## Ru [P63/mmc], atomic chlorine adsorbed on the (0001) surface, Cl in a mid-terrace hcp site, bound to 3 terrace Ru atoms, one Cl per 8.1 Å of step, close-packed A step (square microfacet), unreconstructed vicinal (01-19) surface, alternating A and B steps, mean terrace width 10.5 Å
PBEsol results
remark: not checked against measurements
E − E(most stable terrace site): 0.09 eV

## Cu [Fm-3m], atomic oxygen adsorbed on the (111) surface, O in an hcp hollow at the {100}-microfaceted (A) step of unreconstructed (557), coordinated to 2 step-edge Cu and 1 terrace Cu, terrace width 12.4 Å, O spacing 7.6 Å along the step
RPBE on rescaled PBEsol geometries results
remark: not checked against measurements
E − E(most stable terrace site): -0.20 eV

## Pt [Fm-3m], atomic hydrogen adsorbed on the (111) surface, unreconstructed vicinal (557) surface with A-type steps (close-packed, square microfacet), terrace width 13.6 Å, one H per 8.3 Å of step length, H in the hcp hollow site at the terrace center, bound to 3 terrace Pt atoms
PBEsol results
remark: not checked against measurements
E − E(most stable terrace site): 0.04 eV